DFT results

Formula	Symmetry	Method	Basal-plane hole effective mass [m0]	Hole effective mass along the c axis [m0]
RaBe3O4	P-62c	DFT (r2SCAN)	1.2	2.5